Simulation summary

BEEF-vdW gives the (111) surface plane of K2VBr6 [Fm-3m] (film 17.6 angstroms in thickness) a vacuum work function of 5.85 eV.

HISS predicts that a neutral Si interstitial in SnSi3 [P3m1] (48-atom cell) has an electronic DOS in a window of about ±0.4 eV centered on the Fermi energy of 0.045 states/eV per atom.